| formula | symmetry | case | method | result |
|---|---|---|---|---|
| Sr₃NbFe₂O₉ | P-3m1 | neutral oxygen self-interstitial, 45 atoms per supercell | DFT (PBEsol) | N(E) within ~0.4 eV of EF 0.242 states/eV per atom; spin polarization around the Fermi energy -39.99 %; cell spin magnetic moment 20.14 μ_B; max. atomic spin moment ms 2.816 μ_B |
| PdAuO₂ | P6₃/mmc | copper incorporated on the gold sublattice, substitution level 1/8 | DFT (PBEsol) | N(E) within ~0.4 eV of EF 0.584 states/eV per atom |
| Zr₃Ti₂NbN₆ | P3m1 | carbon incorporated on the nitrogen sublattice (site 3 of 6), 16.7% C doping | rSCAN | N(E) within ~0.4 eV of EF 0.340 states/eV per atom |
| 1T-VSe₂ | - | - | HSE06+D3(BJ) | N(E) within ~0.4 eV of EF 0.354 states/eV per atom; spin polarization around the Fermi energy 77.97 %; max. atomic spin moment ms 1.276 μ_B |
| TiNi₇ | P-6m2 | - | DFT-LDA | N(E) within ~0.4 eV of EF 1.369 states/eV per atom; spin polarization around the Fermi energy -24.83 %; max. atomic spin moment ms 0.358 μ_B |
| Y4PtZn2Al | R-3m | Cd substituting for Zn, 1 in 8 | GAM | N(E) within ~0.4 eV of EF 0.670 states/eV per atom |
| Mg₂Pt₅Sb | Pbam | neutral antimony vacancy defect, 32 atoms per supercell | r²SCAN+SOC | N(E) within ~0.4 eV of EF 0.308 states/eV per atom |
| Cr3Si-type Nb₃Al | - | - | DFT-LDA | N(E) within ~0.4 eV of EF 1.288 states/eV per atom |